Calculated properties

1. BaO6Cl2 (Fdd2, No. 43), F-for-O substitution (F_O) (site 2 of 3), 1 in 24: DD-r²SCANH computed gap between filled and empty levels 5.569 eV, net spin moment of the cell 1 μB, largest spin moment on one atom 0.255 μB
2. ZnCdMg2O4 (I-42m, No. 121), Cu-for-Cd substitution (Cu_Cd), 1 in 8: HSE06 computed gap between filled and empty levels 2.875 eV, net spin moment of the cell 1 μB, largest spin moment on one atom 0.783 μB
3. Zn5HgS3Te3 (P3m1, No. 156), In-for-Zn substitution (In_Zn) (site 1 of 5), 1 in 15: LDA (remark: doubtful: the moment doesn't fit the electron count, so bands are partly filled on this k-mesh) computed gap between filled and empty levels 0.000 eV
4. GaIrFeHf (F-43m, No. 216): LDA computed gap between filled and empty levels 0.000 eV
5. NiBa4SbO8 (P2/m, No. 10), Sr-for-Ba substitution (Sr_Ba) (site 2 of 2), 1 in 8: CAM-B3LYP computed gap between filled and empty levels 4.532 eV, net spin moment of the cell 2 μB, largest spin moment on one atom 1.047 μB
6. CdHg3Se3Te (R3m), I substituting for Te, 1 in 4: HSE06 computed gap between filled and empty levels 0.000 eV
7. GaIn4As3Sb2 (Cm, No. 8), neutral As interstitial (As_i), 30-atom cell: HSE06 computed gap between filled and empty levels 0.000 eV
8. SnPbMg2S4 (P2/m, No. 10), neutral Mg vacancy (V_Mg) (site 2 of 2), 32-atom cell: r2SCAN computed gap between filled and empty levels 0.357 eV
9. Au2Cs3I (P4/mmm, No. 123), Zn-for-Au substitution (Zn_Au), 25% Zn: LDA computed gap between filled and empty levels 0.000 eV
10. Al6PAs4Sb (Pm), neutral Al vacancy (next to 3 As and 1 Sb), 24-atom cell: r2SCAN computed gap between filled and empty levels 0.000 eV
11. AgKF4 (I4/mcm, No. 140), Au-for-Ag substitution (Au_Ag), 1 in 4: HLE17 computed gap between filled and empty levels 1.760 eV
12. HfSe2, Cl-for-Se substitution (Cl_Se) in a sheet, 1 in 32: HSE06 computed gap between filled and empty levels 0.000 eV